First-principles data

Formula	Space group	Theory	Result	experimental value
Sr₂Ni₃Te₂O₁₂	No. 5	r²SCAN+U	crystal density 5.18 g/cc; formation energy ΔEcp relative to the most competing phases 10 meV atom⁻¹	-
Gd2Cl3	C2/m	r²SCAN+rVV10	crystal density 5.26 g/cc; formation energy ΔEcp relative to the most competing phases -4 meV atom⁻¹; cohesive energy 4.70 eV/atom	Gd2Cl3 (Cm): density = 5.21 g/cm³ (single crystal, X-ray density, X-ray diffraction)
Co₂O(PO₄)	No. 91	r2SCAN meta-GGA	crystal density 4.42 g/cc; formation energy ΔEcp relative to the most competing phases 16 meV atom⁻¹; cohesive energy 5.15 eV/atom	-
MnVO₄	No. 13	r²SCAN+U	crystal density 4.78 g/cc; formation energy ΔEcp relative to the most competing phases 49 meV atom⁻¹; density of states at the Fermi energy 0.05 per eV per atom	-